First-principles data

SCAN run on SiI₂F₂ [Fmm2] finished: computed energy gap = 4.33 eV